Calculated properties

Q: What does DFT (r2SCAN) give for In1 Lu1 N2 (space group P4/mmm) (same cell size and shape as LaInN$_{2}$)?
A: The average DOS within approximately ±0.2 eV of the Fermi level is 0.154 states/eV per atom and the average Fermi velocity is 2.388 10⁵ m/s.